Computed values

| Crystal | Space group | Functional | Second-order elastic constant C11 [GPa] | Second-order elastic constant C12 [GPa] | Second-order elastic constant C13 [GPa] | Second-order elastic constant C22 [GPa] | Second-order elastic constant C23 [GPa] | Second-order elastic constant C33 [GPa] |
|---|---|---|---|---|---|---|---|---|
| CuCoIrS4 | Imma | r2SCAN meta-GGA | 175 | 91.2 | 92.7 | 204 | 90.8 | 190 |